Calculated properties

Calculations on the (111) face of Li₄GeO₄ (Cmcm) (terminated by Li over O and 2 Li) with r²SCAN yield a surface energy of 0.90 J/m2.
Calculations on the (111) surface of SnGeF6 (Fm-3m) (ending in half a plane of Sn over 3 F) with r²SCAN yield an outer atoms move out from slab middle (Sn) of -1.42 Å.
With r²SCAN, we obtain for the (110) face of BaLa₂PtO₅ (P4/mbm) (terminated by La over a half layer of Ba₂O₂ and 2 O) (remark: The ionisation energy lies outside the usual range, so it may be wrong) a surface energy of 1.42 J/m2.
Calculations on α-SnSe (Pnma) with r2SCAN+rVV10 with HSE06 band edges yield a p type limit above valence band of -0.48 eV and a n type limit below conduction band of -0.09 eV.